Simulation summary

reaction CuCl* → Cu* + Cl* on Al-terminated θ-CuAl2(001) precovered with 21.9 Cu per nm², slab cell with a surface area of 1.46 nm²
functional: optB88-vdW//rev-vdW-DF2
remark: the same calculation in rev-vdW-DF2 missed its lab check on clean surfaces' barriers; the surface itself rearranges; the layer rearranges into a lower form than its reference; the layer has a lower arrangement that the search missed; the layer is metastable; no saddle was found on the path; a reactant or product has no intact minimum
ΔE from the separately adsorbed products to the top of the proposed path: 0.01 eV

surface reaction SiH₄_ads → SiH₃_ads + H_ads on Mo(110) with 1.7 × 10¹⁴ cm⁻² of preadsorbed (CH₃)₃CN, slab cell with a surface area of 1.75 nm²
functional: rev-vdW-DF2
remark: this method missed its lab check on clean surfaces' barriers; an adsorbed state may be short-lived; no saddle was found on the path
ΔE from the separately adsorbed products to the top of the proposed path: 0.38 eV